At the r²SCAN+rVV10 level, GaMe3 adsorbed on bare Ru(0001) (coverage 0.99 per nm², intact) (remark: at best metastable, as a reacted form is lower in r2SCAN+rVV10) shows a shortest bond from adsorbate Ga to surface Ru of 2.58 angstrom, a shortest bond from adsorbate C to surface Ru of 2.55 angstrom, a maximum adsorption-induced Ga–C bond length change of 0.066 angstrom and a maximum adsorption-induced C–H bond length change of 0.021 angstrom.